An O atom (bonded to 1 In, 1 Ga and 1 Zn; 1.47 Å from the defect) at interstitial H (charge -1; as a hydroxyl; nearest metals In at 2.3 Å, Ga at 2.5 Å, In at 2.5 Å, Ga at 2.8 Å and Zn at 3.0 Å) in amorphous InGaZnO4 (cooled at 3 K/ps) was studied in HSE06 on r²SCAN geometries (remark: such values missed their lab check; a learned potential made the glass; metals trap two of the electrons, and in HSE06 such forms are almost never as stable as charge +1), where its oxygen-17 quadrupolar coupling C_Q equals 2.96 MHz.
Within hybrid DFT (HSE06), Pd replacing Ga in gallium arsenide (remark: a charge may not be stable) is found to have a maximum stable charge state of 1 e and a lowest stable net charge of -2 e.
A Si atom (bonded to N and 3 C; one of 2 alike) of intact adsorbed SiMe3(NHSiMe3) on bare Mo(110) (coverage 0.89 per nm²) was studied in RPBE ΔSCF on r²SCAN+rVV10 geometries (remark: its lab check passed, but had no case like this; the hole is probably overscreened in this small cell), where its Fermi-referenced Si 2p3/2 XPS binding energy calibrated to a single measured peak equals 101.21 eV.
Within rev-vdW-DF2//r²SCAN+rVV10, the reaction O-H* + HfCp(NMe2)3 → O-Hf(C5H5)(NMe2)2* + HNMe2 (HfCp(NMe2)3 = (cyclopentadienyl)tris(dimethylamido)hafnium) at a full inhibitor layer of hexafluoroacetylacetone (enol) (bound by Hhfac + OH* → C5HO2F6* + H2O; 2.5 per nm²) on amorphous HfO2 with 6.7 OH per nm² (1.19 nm² cell) (remark: not checked against measurements; from a constrained structure, not a true saddle; one patch of a glass that a learned potential made) is found to have an E_TS relative to the separated reactants of 4.34 eV, an E_TS − E_IS, with the adsorbed state as initial state (IS) of 4.95 eV and a ΔE‡ shift of the TS level by the inhibitor (inhibited − uninhibited, best site on each) of 5.75 eV.
P replacing O in ordered Hf₀.₅Zr₀.₅O₂ (P2₁) (an ordered alloy, on the 2a site with 2 Zr + 1 Hf + 1 O neighbours at a mean 2.21 Å) was studied in DFT (r2SCAN), where its shortest P–Zr separation, defect charge -1 equals 2.36 Å and its P dopant offset from the lattice site at q = -1 equals 0.58 Å.
the reaction Ru(CO)4* → Ru(CO)3* + CO* on Ru(0001) precovered with 7.9 O per nm² (1.02 nm² cell) was studied in harmonic transition-state theory on r²SCAN+rVV10//rev-vdW-DF2 (remark: the same calculation in rev-vdW-DF2 missed its lab check on clean surfaces' barriers), where its log10 k_fwd (s⁻¹) at 200 °C equals 10.5, its log10 k_fwd (s⁻¹) at 300 °C equals 10.9, its log10 k_fwd (s⁻¹) at 400 °C equals 11.2, its log10 of the reverse rate coefficient in s⁻¹ per surface site at 300 °C, for unit coverages of the reacting species equals 9.3 and its log10 of the reactive uptake coefficient at 300 °C, excluding site blocking by the layer equals 0.0.
Cd-substituted m-phase ZrO₂ (P21/c) with a Cd cation fraction of 3.12% and a compensating O-vacancy fraction of 1.56% (stress-free, one quasi-random Zr31CdO63 cell) was studied in DFT (LDA) (remark: not checked against measurements), where its short lattice constant of the pseudocubic cell equals 5.094 Å, its b_pc (a_pc ≤ b_pc ≤ c_pc) equals 5.180 Å and its length of the longest pseudocubic cell edge equals 5.254 Å.
A gain peak (mostly the O-H stretch of hydrogen-bonded OH bonded to Si) in the infrared difference spectrum (after less before, reacting groups only, field normal to the surface, 20 cm-1 line width) of the step O-HfCl3* + NH3 → O-HfCl2(NH2)* + HCl (earlier: HfCl4 binds at O-H and loses Cl as HCl) on OH-terminated α-cristobalite SiO₂(101) with 4.9 single Si-OH groups per nm² (1.6 nm² cell) was studied in r²SCAN+rVV10 (remark: not checked against measurements; the product may have lower forms), where its IR band strength gained per cell, quoted for a single line with the same peak height equals 310 km/mol.
Within harmonic transition-state theory on optB88-vdW//rev-vdW-DF2, the elementary step Al(CH₃)₃Cl* + RhCl₂* → Al(CH₃)₂Cl* + Rh(CH₃)Cl₂* on Al/Rh-terminated RhAl(110) (remark: the same calculation in rev-vdW-DF2 missed its lab check on barriers; the saddle is only one stage's, and another may be higher; DFT didn't follow the whole path) is found to have a log10 of the reverse rate coefficient in s⁻¹ per surface site at 300 °C, for unit coverages of the reacting species of 5.7.
Within hybrid DFT (HSE06), Zn on Si's site next to interstitial Li in diamond cubic Si (Fd-3m) (in its lowest form at each charge) is found to have a hydrostatic strain-induced shift in formation energy for charge state q = -1 at ΔV/V = -1.5%, with E_F at the valence band maximum of 68 meV, a hydrostatic strain-induced shift in formation energy for charge state q = -1 at ΔV/V = +1.5%, with E_F at the valence band maximum of -69 meV, a formation energy relative to the unstrained crystal at -2% biaxial strain in the (001) plane, most stable orientation, defect charge -1, Fermi energy at the valence band edge of 16 meV, a formation energy relative to the unstrained crystal at +2% biaxial strain in the (001) plane, most stable orientation, defect charge -1, Fermi energy at the valence band edge of -287 meV, a formation enthalpy change of the defect in charge state -1 with uniaxial loading along [110] to -1% strain, preferred orientation, Fermi energy at the valence-band edge of -53 meV and a formation enthalpy change of the defect in charge state -1 with uniaxial loading along [110] to +1% strain, preferred orientation, Fermi energy at the valence-band edge of -72 meV.
Within PBEsol on HSE06 geometries, the model's 2 O atoms bonded to two Hf, one In and one Zn in the amorphous HfO2 in a stack of bilayer of a-HfO₂ on top of a-InGa₃Zn₂O₈ (remark: atoms' shifts narrowly missed their lab check; one small model of the interface; includes this model's interface dipole) is found to have an average initial-state O 1s core-level shift relative to the mean binding energy inside the amorphous InGa₃Zn₂O₈ of -0.64 eV, a min. initial-state O 1s CLS (vs. a-InGa₃Zn₂O₈ interior average) of -0.67 eV and a maximum initial-state O 1s XPS chemical shift, measured from the mean peak position inside the amorphous InGa₃Zn₂O₈ of -0.61 eV.
substitutional Y_Zr defect at the (100) 180° domain wall of Pca2_1 ZrO₂ (with the tetragonal pattern kept and the polar layers in register, charge -1, defect at (0, 0, 0) of the non-polar parent's cell, one defect per 51 Å² of wall) was studied in r²SCAN+rVV10 (remark: not checked against measurements; the fixed cell favours places midway through a step; uncorrected for its images' field, which can attract the wall), where its defect binding energy at the domain wall, where positive values favor binding equals 0.062 eV.